First-principles data

| compound | symmetry | case | functional | result |
|---|---|---|---|---|
| ordered Ga₀.₅Al₀.₅Te | R3m | temperature: 600, bands: hse06, carriers: electrons, doping: 19 | AMSET without the carriers' screening of phonons (r²SCAN's bands fitted to HSE06's, with spin-orbit coupling) | AMSET electron drift mobility at T = 600 K 137 cm²/Vs; AMSET electron mobility along the second-best axis at 600 K 142 cm²/Vs; relative contribution of polar optical phonons to electron scattering in the pure crystal at 600 K 87 %; intrinsic electron–polar-phonon scattering rate at 600 K 39.3 per ps; electron mobility at n = 10¹⁹ cm⁻³ and 600 K (AMSET) 92 cm²/Vs; AMSET n-type conductivity at 600 K for n = 10¹⁹ cm⁻³ 147 S/cm |
| GaHf | P4/mmm | - | r2SCAN | E_form -0.44 eV atom⁻¹ |